Calculated properties

ε-iron monosilicide ((001) in-plane biaxial strain of +1%) was studied in DFT-r2SCAN, where its theoretical band gap equals 0.29 eV. As measured, unstrained FeSi (cubic, P213) has a band gap of 0.06 eV (approximate, below 100 K; gap closes at higher temperature).